Calculated properties

## I41/amd YSi2(001) on Cmcm Sr3Sn2O7(100)
r2SCAN+rVV10 with HSE06 band edges results
remark: this method failed a lab check: a barrier's change between two metals on one substrate
Schottky barrier to the conduction band: -0.0371 eV
Schottky barrier to the valence band: 4.17 eV